Simulation summary

crystal; symmetry; functional; remark; mixing enthalpy with respect to I-42m Tl2ZnSiTe4 and I-42m In2ZnSiTe4 [meV per atom]
TlInZnSiTe4; I222; BEEF-vdW; doubtful: the cell and its end members may not have kept one structure; 0.764